Calculated properties

aqueous conversion of [WO2(C4H3O6)(OH)(H2O)]²⁻ (distorted octahedral, singlet, ligand bound by 1 alcohol O and 1 carboxyl O, protonated at alcohol O) to [WO2(C4H3O6)(OH)]²⁻ (octahedral, singlet, ligand bound by 1 alcohol O and 2 carboxyl O, protonated at alcohol O), balanced by liquid water; ligand, in any protonation state: L-tartrate by PBE0-D3(BJ)/SMD//B3LYP-D4 with no outer waters (remark: not checked against measurements) => standard Gibbs energy change at 25 °C -12.8 kJ/mol
bare Pt(111) surface, surface Pt atom (bonded to 9 Pt, and to O of the adsorbate; 0.1 Å above the adsorbate-free surface's top heavy atom; one of 5 alike) beside the adsorbed product of the step RuO4 → RuO3* + O*, coverage 0.94 × 10¹⁴ cm⁻² by r²SCAN+rVV10 (remark: the program warned about the relaxation's electronic state; the product may have lower forms) => shortest bond length Pt-Pt 2.69 Å, longest bond length Pt-Pt 2.96 Å, bond length Pt-O (to the adsorbate) 2.02 Å
Zr-doped CaTiO3 perovskite (7 Zr replacing Ti per 8 f.u.), single quasirandom supercell with P-1 symmetry at zero stress by DD-PBE0 on r²SCAN+rVV10 geometries (remark: not checked against measurements) => calculated band gap 5.26 eV
rock salt MgO, Ni atom occupying a Mg lattice site (Ni_Mg) by r²SCAN with HSE06 band edges (remark: this method missed its lab check on levels) => zero phonon line (electron capture at charge +1) 5.03 eV, relaxation energy (electron capture at charge +1) 1.32 eV, mean phonon energy (electron capture at charge +1) 71 meV, lower bound on the Huang Rhys factor (electron capture at charge +1) 18.5, classical barrier to nonradiative capture (electron capture at charge +1) 2.62 eV, emission width at 300 K (electron capture at charge +1) 0.77 eV
cyclo[C(O)CHCHCHCHCHCHCH] adsorbed on Cu(111) by r²SCAN+rVV10//rev-vdW-DF2 (remark: the same calculation in rev-vdW-DF2 missed its lab check) => formation energy (against H2O(g), CH4(g) and H2(g)) 10.32 eV
reaction Mo(C6H6)(CO)3(g) + O3(g) → Mo(s) + C6H6(g) + 3 CO2(g) by ωB97M(2) with measured sublimation enthalpies (remark: the same calculation in ωB97M-V missed its lab check) => reaction enthalpy at 298 K -9.44 eV
bare a-InGaZnO4, surface Ga atom (bonded to 4 O; 1.2 Å below the surface's top heavy atom; one of 4 alike) by HSE06 ΔSCF on r²SCAN+rVV10 geometries (remark: its lab check passed, but had no case like this; one small patch, and a learned potential made the glass; its calibration, in a metal, may not carry over) => core-level Ga 2p3/2 binding energy (from the vacuum level, calibrated to one measured line) 1123.30 eV
inward migration of silicon at the Al/Ni-terminated (110) surface of NiAl, 1.4 Si atoms/nm², from its most stable site on the surface to that 2.15 to 4.3 Å deep by RPBE + harmonic transition-state theory on rescaled rev-vdW-DF2 geometries and vibrations (remark: not checked against measurements) => log10 of the rate constant in s⁻¹ (200 °C) -27.6, log10 of the rate constant in s⁻¹ (300 °C) -20.7, log10 of the rate constant in s⁻¹ (400 °C) -15.8
amorphous Al2O3 surface with an OH density of 7.2 nm⁻², reaction O-H* + IiPr → O* and (IiPr·H)* (IiPr = 1,3-diisopropylimidazol-2-ylidene), 2.22 nm² of surface per supercell by rev-vdW-DF2//r²SCAN+rVV10 (remark: not checked against measurements; one patch of a glass that a learned potential made; the path is probably at a poor site; the slab has a lower form) => reaction energy (from the separated reactants to the adsorbed products) -1.76 eV
MAX-phase Ti2GaN, after r2SCAN structural relaxation by HSE06 + Boltzmann transport with a constant mean free path (remark: the same calculation in r2SCAN missed its lab check) => apparent carrier density from the size of the mean Hall coefficient at 295 K 1.91 ×10²² cm⁻³, Hall mobility at 295 K per nm of mean free path 2.08 cm²/(V s)
gaseous Zn(CH2tBu)Cl, name: chloro(neopentyl)zinc by ωB97X-D3(BJ) => Zn-C distance (center to ligand) 1.939 Å, Zn-Cl distance 2.110 Å, C-Zn-Cl angle 179 degrees
polar orthorhombic (Pca21) ZrO2 with Tm on 12.5% of the cation sites and compensating vacancies on 3.12% of the O sites, stress-free, one quasi-random Zr28Tm4O62 cell, single domain, axis 1 the long one and 3 along the polarization as counted from fluorite by DFT-LDA (remark: not checked against measurements; the polar phase is strongly distorted) => piezoelectric constant e31 0.79 C/m², piezoelectric constant e32 -0.85 C/m², piezoelectric constant e15 0.11 C/m², piezoelectric constant e24 0.91 C/m²
low quartz (SiO2), Ir atom occupying a Si lattice site (Ir_Si), charge -3, spin 1, about C1 symmetry, nucleus: O with 1 Si at 1.56 Å and 1 Ir at 2.00 Å, 2.0 Å from the atom with the most spin by PBEsol on HSE06 geometries (remark: the ground state is unsure) => isotropic ¹⁷O hyperfine coupling a 1.12 MHz, axial ¹⁷O hyperfine coupling b (A∥ = a + 2b) -5.37 MHz, quadrupole coupling eQVzz/h of ¹⁷O -5.04 MHz, net spin on the atom (in its Voronoi cell) 0.087 electrons
amorphous In-Ga-Zn oxide (In:Ga:Zn = 2:1:1), O atom (bonded to 1 In, 1 Ga and 2 Zn; 2.87 Å from the defect) at an O vacancy holding two H (charge +2; as one H on metal and a hydroxyl; the missing O was bonded to 1 In, 1 Ga and 1 Zn; nearest metals Ga at 1.8 Å, Zn at 2.1 Å, In at 2.1 Å, Ga at 3.0 Å and Zn at 3.6 Å) by HSE06 on r²SCAN geometries (remark: such values missed their lab check; a learned potential made the glass; includes a lasting rearrangement of the glass) => quadrupole coupling C_Q of ¹⁷O 2.78 MHz
CoCp(CO)2 adsorbed on bare Ge(100), with buckled dimers (p(2×2)), molecularly adsorbed at 0.78 per nm² by r²SCAN+rVV10 => net Bader charge on the adsorbate 0.28 e, vacuum level shift on adsorption -1.08 eV
layered hexagonal phase of Al0.75Sc0.25N with hafnium on 6.25% of the cation sites and a compensating cation-vacancy concentration of 2.08% of those sites, constrained to stay flat, cell and ions relaxed to zero stress, single Al32Sc12Hf3N48 SQS cell by DFT (r2SCAN) (remark: not checked against measurements) => energy relative to the wurtzite phase 90.1 meV per formula unit